Computed values

Compound & Space group & System & Functional & Remark & Result \\
\hline
lanthanum cerium nickel oxide LaCeNi$_{2}$O$_{6}$ & #155 & - & GGA-PBEsol & - & formation enthalpy -2.26 eV per atom \\
Zn2Al & P-3m1 & - & WC & doubtful: the k-mesh, or the interpolation on it, may be too coarse & average DOS within approximately ±0.2 eV of the Fermi level 0.229 states/eV per atom \\
BaSrPdAg & F-43m & - & WC & - & average DOS within approximately ±0.2 eV of the Fermi level 0.534 states/eV per atom; ⟨v$_{F}$⟩ 5.664 10⁵ m/s \\
KNa2Au3P2 & R-3m & +1.5% shear strain between [1-100] and [0001] & DSH & - & calculated VBM–CBM gap 1.22 eV \\
AgIn2AsS2 & I-4m2 & - & SOGGA11 & - & bulk modulus K 39 GPa \\
Y$_{2}$SiTe & #123 & - & HSE06 hybrid DFT & - & bulk modulus K 69 GPa \\
Zr4TiHfN6 & P3m1 & - & SevenNet-0 (machine-learned potential) & - & bulk modulus K 266 GPa \\
CoNi2Mn & R-3m & - & GGA-PBEsol & - & cell volume per atom 10.3 Å³ per atom \\